DFT results

| Crystal | Case | Method | Remark | Result |
|---|---|---|---|---|
| SiMe3Cl adsorbed on Ge(111), with one Cl on each top Ge atom | molecular adsorption, coverage 0.80 nm⁻² | r2SCAN+rVV10 | - | distortion energy of the surface on adsorption 0.00 eV; adsorbate distortion energy 0.00 eV; adsorbate-surface interaction energy E_int at the adsorbed geometry -0.30 eV; nonlocal dispersion component of E_ads -0.22 eV |
| β-ZrF4(100) | reaction Zr* + 4 F* + 3 CH3COOH(g) → Zr vacancy + ZrF(CH3COO)3(g) + 3 HF(g) at a top Zr atom (originally bonded to 6 F), 1.54 nm² cell | rev-vdW-DF2//r2SCAN+rVV10 | r2SCAN+rVV10 missed its lab check on which materials etch | overall energy of reaction per atom etched 2.99 eV |